Computed values

Within HSE06-D3(BJ)//r2SCAN+rVV10, the etch step (*O)2Si(CH3)2 + HCl(g) → (*O)2SiCl(CH3) + CH4(g) (HCl replacing CH3) on a-SiO₂ with Si-CH₃ species at an areal density of 4.1 nm⁻² (Si site with initial bond lengths Si-O 1.64, 1.65 Å and Si-C 1.84, 1.85 Å, breaking the 1.84 Å bond, 1.45 nm² cell) (remark: may include the release of crowding strain; one patch of a glass that a learned potential made; one site of one small amorphous model) is found to have a calculated gap of the thin slab with its surface states (after the step, with any gaseous product gone) of 7.33 eV, a highest occupied level of the slab (after the step, with any gaseous product gone, relative to vacuum) of -8.33 eV and a lowest unoccupied level of the slab (after the step, with any gaseous product gone, relative to vacuum) of -1.00 eV.